{"compound": "β-Si3N4(0001) with 6.0 NH2/nm² and 6.0 NH/nm²", "system": "band of the Si-N stretch of NH2 bonded to Si (one mode per cell) at the reacting site before the step N-Hf(NH2)(NMe2)2* + NH3 → N-Hf(NH2)2(NMe2)* + HNMe2 (earlier: Hf(NMe2)4 binds at N-H and loses NMe2 as HNMe2, then NH3 replaces the grafted group's NMe2 with NH2, releasing HNMe2), cell covering 1.5 square nanometres", "method": "PBEsol", "remark": "not checked against measurements", "out-of-plane IR intensity per cell [km/mol]": 14}
{"compound": "amorphous SiO2 surface carrying 4.1 × 10¹⁴ OH/cm²", "system": "band of the O-H stretch of OH bonded to Hf (one mode per cell) at the reacting site after the step (O)2HfCl2* + H2O → (O)2HfCl(OH)* + HCl (earlier: HfCl4 binds at O-H and loses Cl as HCl, then the grafted group loses Cl as HCl to another O-H), cell covering 1.5 square nanometres", "method": "r²SCAN+rVV10", "remark": "not checked against measurements; one small patch, and a learned potential made the glass; the product may have lower forms", "out-of-plane IR intensity per cell [km/mol]": 74}
{"compound": "OH-terminated α-Al2O3(0001) with 15.3 bridging OH nm⁻²", "system": "band of the Al-O stretch of OH bonded to two Al (2 modes per cell) at the reacting site after the step O-H* + Si(nPr)Cl3 → O-Si(nPr)Cl2* + HCl, cell covering 1.4 square nanometres", "method": "PBEsol", "remark": "not checked against measurements; the product may have lower forms; less sure, as it couples to atoms that were held; rough, from few k-points", "infrared intensity per cell, sum of the two in-plane polarizations [km/mol]": 91}
{"compound": "pristine Mo(110)", "system": "band of the symmetric Mo-F stretch of F bonded to three Mo (2 modes per cell) at the reacting site before the step WF4* → WF3* + F* (earlier: WF6 dissociates at its bond to F, then the fragment gives F to the face), cell covering 1.1 square nanometres", "method": "PBEsol", "remark": "not checked against measurements", "out-of-plane IR intensity per cell [km/mol]": 4.5}
{"compound": "OH-functionalized Si(111) surface with one group bonded to each top-layer Si", "system": "band of the Si-O stretch of O bonded to Mo and Si (mixed with the Mo-O stretch of O bonded to Mo and Si; motion of the slab's own bonds; one mode per cell) at the reacting site after the step O-H* + MoO2Cl2 → O-MoO2Cl* + HCl, cell covering 1.2 square nanometres", "method": "r²SCAN+rVV10", "remark": "not checked against measurements; an idealized termination; the product may have lower forms", "out-of-plane IR intensity per cell [km/mol]": 1.5}
{"compound": "clean AlN(10-10) slab", "system": "band of the torsion of CH3 bonded to N (mixed with the motion of the slab's own bonds; 5 modes per cell) at the reacting site after the step Hf(NMe2)4 → Hf(NMe2)3* + NMe2*, cell covering 0.9 square nanometres", "method": "PBEsol", "remark": "not checked against measurements; the product may have lower forms; less sure, as it couples to atoms that were held", "out-of-plane IR intensity per cell [km/mol]": 2.2}
{"compound": "hydroxylated (-111) face of monoclinic-phase HfO2 with singly coordinated OH at 2.3 nm⁻² and bridging OH at 2.3 nm⁻²", "system": "band of the symmetric Mo-O stretch of O bonded to Hf and Mo (one mode per cell) at the reacting site before the step O-MoO2Cl* + H2O → O-MoO2(OH)* + HCl (earlier: MoO2Cl2 binds at O-H and loses Cl as HCl), cell covering 1.3 square nanometres", "method": "PBEsol", "remark": "not checked against measurements", "out-of-plane IR intensity per cell [km/mol]": 51}
{"compound": "pristine Ru(0001)", "system": "band of the skeletal bend at C bonded to O, two Ru and W (the 2nd highest in wavenumber of 3 such; one mode per cell) at the reacting site before the step W(CO)5* → W(CO)4* + CO* (earlier: W(CO)6 dissociates at its bond to CO), cell covering 1.0 square nanometres", "method": "rev-vdW-DF2", "remark": "not checked against measurements", "out-of-plane IR intensity per cell [km/mol]": 0.4}
{"compound": "(SH + H)/Ge(100)-(2×1) with one pair on every dimer and all pairs oriented alike along the row", "system": "band of the Ge-S stretch of SH bonded to Ge (4 modes per cell), cell covering 1.3 square nanometres", "method": "PBEsol", "remark": "not checked against measurements; rough, from few k-points", "infrared intensity per cell, sum of the two in-plane polarizations [km/mol]": 83}
{"compound": "amorphous InGaZnO4 surface carrying 6.9 × 10¹⁴ OH/cm²", "system": "band of the bend of OH bonded to Ga and In (the highest in wavenumber of 3 such; one mode per cell) at the reacting site after the step O-H* + O-SiH2(NEt2)* → (O)2SiH2* + HNEt2 (earlier: SiH2(NEt2)2 binds at O-H and loses NEt2 as HNEt2), cell covering 1.2 square nanometres", "method": "PBEsol", "remark": "not checked against measurements; one small patch, and a learned potential made the glass; the product may have lower forms", "out-of-plane IR intensity per cell [km/mol]": 5.1}
{"compound": "O/Ir(111) at θ = 1/4 ML, fcc hollow sites, (2×2)", "system": "band of the C-H stretch of CH2 bonded to two C (the 3rd highest in wavenumber of 3 such; one mode per cell) at the reacting site after the step Ru(EtCp)2 → C14H17Ru* + H* (Ru(EtCp)2 dissociates at a C-H bond of an ethyl's CH3), cell covering 1.0 square nanometres", "method": "r²SCAN+rVV10", "remark": "not checked against measurements; the product may have lower forms", "out-of-plane IR intensity per cell [km/mol]": 15}
{"compound": "pristine Rh(111)", "system": "band of the C-H stretch of CH3 bonded to two Rh (the higher in wavenumber of 2 such; one mode per cell) at the reacting site before the step Me* + H* → CH4 (earlier: CH4 dissociates at a bond to H), cell covering 1.0 square nanometres", "method": "r²SCAN+rVV10", "remark": "not checked against measurements", "out-of-plane IR intensity per cell [km/mol]": 1.2}
{"compound": "4H-SiC(0001) with each surface Si atom singly terminated by hydrogen", "system": "band of the antisymmetric deformation of CH3 bonded to Si (6 modes per cell) at the reacting site after the step Si-H* + SiMe3(NMe2) → Si-SiMe3* + HNMe2, cell covering 1.0 square nanometres", "method": "r²SCAN+rVV10", "remark": "not checked against measurements; the product may have lower forms", "out-of-plane IR intensity per cell [km/mol]": 4.5}
{"compound": "TiN(111), with a full layer of O in the places of the next N, and H on one O in three", "system": "band of the antisymmetric Ti-O stretch of OH bonded to three Ti (mixed with the antisymmetric Ti-O stretch of O bonded to Mo and three Ti; 5 modes per cell) at the reacting site after the step O-H* + MoO2Cl2 → O-MoO2Cl* + HCl, 0.9 nm² cell", "method": "r²SCAN+rVV10", "remark": "not checked against measurements; an idealized termination; the product may have lower forms; less sure, as it couples to atoms that were held", "out-of-plane IR intensity per cell [km/mol]": 0.3}
{"compound": "zinc-blende ZnS(110) slab bearing two intact H2S, one SH and one H for every three surface Zn atoms", "system": "band of the S-H stretch of weakly hydrogen-bonded SH2 bonded to Zn (the higher in wavenumber of 2 such; one mode per cell) at the reacting site before the step S-H* + MoO2Cl2 → S-MoO2Cl* + HCl, cell covering 1.2 square nanometres", "method": "PBEsol", "remark": "not checked against measurements", "out-of-plane IR intensity per cell [km/mol]": 20}